Q: What does r²SCAN give for the (102) surface plane of tetragonal LiZn2GaS4 [I-42m, tetragonal]?
A: The ionization potential (IP) is 6.2 eV.

Task: estimate the r2SCAN+rVV10 result for the (100) surface plane of monoclinic ZnAl2Se2S2 [C2, monoclinic].
Answer: ionization potential (IP) 6.2 eV

Q: What does r2SCAN+rVV10 give for the (11-20) surface plane of rhombohedral CdGaSbS [R3m, rhombohedral]?
A: The ionization potential (IP) is 5.1 eV.

Q: What does r²SCAN give for the (31-1) surface plane of monoclinic Ca2InRuO6 [C2/m, monoclinic]?
A: The ionization potential (IP) is 5.7 eV.

Q: What does r2SCAN+rVV10 give for the (10-14) surface plane of dolomite CaMg(CO3)2 [R-3, rhombohedral]?
A: The ionization potential (IP) is 6.6 eV.

Q: What does r²SCAN give for the (001) surface plane of tetragonal Ba2SrTi2O7 [I4/mmm, tetragonal]?
A: The ionization potential (IP) is 3.3 eV.

Q: What does r²SCAN give for the (100) surface plane of monoclinic ZrNF [P2_1/c, monoclinic]?
A: The ionization potential (IP) is 5.6 eV.

Task: estimate the r2SCAN+rVV10 result for the (0001) surface plane of trigonal Ge2Sb2Se5 [P-3m1, trigonal].
Answer: ionization potential (IP) 5.3 eV